Formula & Space group & System & Functional & Result \\
\hline
YGaN$_2$ & No. 166 & using the ScGaN$_2$ cell parameters & PBEsol & CBM effective mass 0.37 m_0 \\
ordered Sn$_{0.4}$Ge$_{0.6}$S$_{0.2}$Se$_{0.8}$ & No. 8 & - & PET-OMat-S (machine-learned potential) & volume 25 Å^3/atom \\
CdB$_4$Ga & No. 47 & - & r2SCAN & volume 10 Å^3/atom \\
ZrTiSi2 & Pmmn & - & LDA & mean density of states in a window of roughly ±0.2 eV centred on E$_F$ 0.405 states/eV per atom \\
SnSiO4 & P21/c & +2.4% biaxial strain in the (001) plane, other dimensions held & GLLB-SC & computed smallest direct gap 3.926 eV \\
Zr2W & Cmmm & - & PBE & mean density of states in a window of roughly ±0.2 eV centred on E$_F$ 1.291 states/eV per atom \\
Cu$_6$GaPb & No. 25 & - & LDA (VWN) & mean density of states in a window of roughly ±0.2 eV centred on E$_F$ 0.290 states/eV per atom \\
Ge$_7$C & No. 12 & - & PBEsol & mean density of states in a window of roughly ±0.4 eV centred on E$_F$ 0.121 states/eV per atom \\